reaction Mo(acac)* + O* → Mo* + CH3C(O)2CHC(CH3)O* on Mo(110), acac: acetylacetonate / r2SCAN+rVV10//rev-vdW-DF2 (remark: the same calculation in rev-vdW-DF2 missed its lab check; only an estimate, as no saddle converged) / energy barrier measured from the isolated adsorbed reactants 1.35 eV
GaAs (space group F-43m, #216), Zn substituting for Ga at the Ga core of a 30° Shockley partial, Burgers vector 1/6⟨112⟩, line along ⟨110⟩, glide plane (111), core structure: glide set, with its core atoms paired along the line, one defect per 16.0 Å of line / r2SCAN (remark: this method missed its lab check in Si; includes the potential of a charged line, which depends on the cell) / defect–dislocation binding energy at midgap E<sub>F</sub>, q = +1 at the core and q = -1 in the bulk, positive for attraction 0.19 eV / defect–dislocation binding energy for q = -1, positive for attraction 0.00 eV
reaction Ir(EtCp)* + O* → Ir* + cyclo[C(CH2CH3)(O)CHCHCHCH]* on Ir(111) / harmonic transition-state theory on optB88-vdW//rev-vdW-DF2 (remark: the same calculation in rev-vdW-DF2 missed its lab check on barriers; the saddle is only one stage's, and another may be higher; the barrier may be too low, as DFT didn't follow the whole path; DFT didn't follow the whole path) / lg(k<sub>f</sub>/s⁻¹) at 200 °C, site-normalised, unit coverages -12.5 / lg(k<sub>f</sub>/s⁻¹) at 300 °C, site-normalised, unit coverages -8.4 / lg(k<sub>f</sub>/s⁻¹) at 400 °C, site-normalised, unit coverages -5.5 / log10 of the reverse reaction rate per site in s⁻¹ at unit coverages and 300 °C 3.6
AlN, diffusion of the B<sub>Al</sub>-V<sub>Al</sub> complex, path: the lowest for long-range travel within one plane, charge -3 / HSE06 (remark: not checked against measurements) / migration energy 1.96 eV
Ti<sub>2</sub>N (space group P4<sub>2</sub>/mnm, #136), one F atom captured by the N monovacancy, F coordinated by 6 Ti / r2SCAN / nearest F–Ti separation 2.12 Å / off-center displacement of F from the vacancy at the nearest ideal N site 0.00 Å
bulk SnO<sub>2</sub> (P42/mnm) in which Hf substitutes for 6.25 mol% of the Sn (dopant density 1.7×10²¹ cm⁻³), periodic charge-neutral doping, pristine r2SCAN lattice constants, SOC not included / r2SCAN (remark: not checked against measurements) / CB velocity ratio (doped/undoped, corrected for zone folding, at the E<sub>F</sub> expected for 1 e⁻ per dopant) 0.98 / spectral weight of the unfolded conduction band at the hypothetical E<sub>F</sub> for n = N<sub>dopant</sub> 94 % / Hf character of the conduction band at the Fermi level corresponding to one electron per dopant 0.9 % / CB weight on replaced host atom (undoped, at E<sub>F</sub> for n = N<sub>dopant</sub>) 3.2 %
the reaction Al(acac)(CH3)2* → Al(CH3)2* + acac* on Al/Rh-terminated RhAl(110), acac: acetylacetonate / RPBE//rev-vdW-DF2 (remark: this method puts whole depositions too far uphill) / energy change of the surface reaction, each species adsorbed on its own 0.42 eV
Pca2₁ Hf<sub>0.5</sub>Zr<sub>0.5</sub>O<sub>2</sub> with 6.25% Sc on cation sites, compensated by vacancies on 1.56% of O sites, in-plane lattice fixed to the polar phase's (001) plane at -2% biaxial strain, most stable orientation of this phase, one Hf<sub>15</sub>Zr<sub>15</sub>Sc<sub>2</sub>O<sub>63</sub> special quasirandom structure / r2SCAN (remark: not checked against measurements) / film energy relative to the polar orthorhombic phase (Pca2_1) film -24.4 meV per formula unit
solid-phase IrF<sub>6</sub>, molecular solid, space group: Pnma, formula units per primitive cell: 4 / PBE0-D4//rev-vdW-DF2 (remark: the same calculation in rev-vdW-DF2 missed its lab check on differences between like compounds) / electronic energy change on sublimation (no vibrational terms) 37.5 kJ mol⁻¹ / enthalpy change on sublimation at 298 K 32.4 kJ mol⁻¹ / D4 dispersion correction to the static sublimation energy 42.9 kJ mol⁻¹
B-Ta<sub>2</sub>O<sub>5</sub>, chromium interstitial (Cr<sub>i</sub>) / r2SCAN / shortest Cr–O bond length, q = +6 1.66 Å / shortest Cr–O bond length, q = +5 1.68 Å / shortest Cr–O bond length, q = +4 1.77 Å / shortest Cr–O bond length, q = +3 1.93 Å / shortest Cr–O bond length, q = +2 1.96 Å / shortest Cr–O bond length, q = +1 1.96 Å
hydroxylated (-111) surface of monoclinic ZrO<sub>2</sub>, with 4.5 bridging OH groups per nm², reaction Hf(NEtMe)4 → Hf(NEtMe)3* + NEtMe* (with further changes of bonds; Hf(NEtMe)4 = tetrakis(ethylmethylamido)hafnium), A = 1.33 nm² per cell / ωB97M-V//r2SCAN+rVV10 (remark: not checked against measurements; other bonds change too) / reaction energy from the separated reactants to the adsorbed products, with the surface annealed -4.85 eV
sapphire (Al<sub>2</sub>O<sub>3</sub>), aluminum-site germanium (GeAl), charge -2, spin 1/2, about C3 symmetry, nucleus: Ge with 3 O at 2.05 Å, part of the defect and with the most spin / HSE06 (remark: this charge is never the stable one) / nuclear quadrupole coupling constant C<sub>Q</sub> of ⁷³Ge 155 MHz / EFG asymmetry (V<sub>xx</sub> − V<sub>yy</sub>)/V<sub>zz</sub> 0.00 / Voronoi atomic spin population ρ 0.553 electrons / local s-channel spin population (PAW-sphere projection) 0.005 electrons / site-projected net spin of p character (PAW sphere) 0.391 electrons / atomic d spin population ρ<sub>d</sub> (PAW sphere) 0.004 electrons
gaseous SnMeI, name: iodo(methyl)tin / CCSD(T)//ωB97X-D3(BJ) (remark: not checked against measurements) / VIE 8.48 eV / IE_ad 8.30 eV / EA_adiab 1.40 eV
polar orthorhombic (Pca21) Hf0.75Zr0.25O2 with uncompensated vacancies on 3.12% of the O sites, stress-free, one quasi-random Hf24Zr8O62 cell, uniform polarization reversal with oxygen crossing the cation planes, through Pbcm / r2SCAN+rVV10 (remark: not checked against measurements) / energy barrier for polarization reversal 139.2 meV per formula unit / reaction energy of polarization switching, E<sub>final</sub> − E<sub>initial</sub>, without dopant rearrangement 1.9 meV per formula unit / half of the polarisation reversal 2P_s along the c-axis 66.5 μC/cm²
β-Si<sub>3</sub>N<sub>4</sub>, vacancy–silicon defect pair (VN–SiN), first N site 3-coordinate by Si, mean 1.73 Å, second N site 3-coordinate by Si, mean 1.74 Å, spin-only moments 0 μB (charge 0) and 1 μB (charge -1), charge -1 in a higher-lying local minimum / DD-r2SCAN + one-dimensional multiphonon theory with HSE06 coupling (remark: one charge is never the lowest (negative U); from an extrapolated curve; depends on where the coupling is taken; such values missed their lab check badly, and real capture can be far faster) / direct MPE electron capture cross section at 300 K (initial charge 0) 1.4e-24 cm²
bare TiN(100), WCl5 adsorbed on a full inhibitor layer of acetylacetone (enol) (bound by Hacac → C5H7O2* + ½ H2; 3.4 per nm²), 1.78 nm² cell, gas at 10 Pa / transition-state theory on rev-vdW-DF2//r2SCAN+rVV10 (remark: not checked against measurements; each molecule is taken to wait as the bound ion; the adsorbed precursor is ionized, so this holds only at about one per cell; with estimated vibrations) / common logarithm of the fraction of sites occupied by the intact molecule at equilibrium at 400 °C, disregarding reactions -3.5